r2SCAN meta-GGA run on Zn3SrBa2O6 (space group C2, #5) finished: mean atomic volume = 16.2 Å³/atom
DFT-LDA run on TiZrTe4 (space group P2/m, #10) finished: density of electronic states g(E) within roughly 0.4 eV on either side of the Fermi level = 0.512 states/eV per atom
PET-MAD-S 1.6+D3(BJ) (machine-learned potential) run on TiSrF6 (space group R-3m, #166) finished: E_f = -3.97 eV/atom
DFT (PBEsol) run on Al4AgCuNi6 (space group I4/mmm, #139) finished: incompressibility = 173 GPa
AM05 run on (10-10)-oriented La2BaSe3 surface (space group P-3m1, #164), 11.3 Å film finished: work function = 2.28 eV
DFT (PBEsol) run on AlCuTi (space group P-6m2, #187) finished: incompressibility = 131 GPa
r2SCAN meta-GGA run on InZrTe (space group I4/mmm, #139) finished: E_f = -0.69 eV/atom
r2SCAN meta-GGA run on Y6Si2SbTe3 (space group P-1, #2) finished: density of electronic states g(E) within roughly 0.4 eV on either side of the Fermi level = 0.231 states/eV per atom
r2SCAN meta-GGA run on (001)-oriented Cu6Pt2Mn surface (space group C2/m, #12), 11.1 Å film (remark: not the ground state) finished: average nearest-neighbor distance = 2.529 Å, distance between the top and bottom atomic planes of the slab = 9.296 Å, minimum atomic pair distance r_min = 2.483 Å
DFT (PBEsol) run on DyAlO3 (space group Pnma), (001) surface, 5.2 Å film finished: average nearest-neighbor distance = 1.893 Å, distance between the top and bottom atomic planes of the slab = 4.436 Å, minimum atomic pair distance r_min = 1.794 Å
SevenNet-l3i5 (machine-learned potential) run on (001)-oriented RhHfSi surface (space group Pnma, #62), 11.1 Å film finished: surface formation energy = 1.98 J m-2
DFT (PBEsol) run on HfGeSi2O8 (space group Cmm2, #35), substitutional N impurity at the O site (N_{O}) (next to 1 Ge, 1 Hf and 1 Si), 1 in 16 finished: substitution energy = 4.78 eV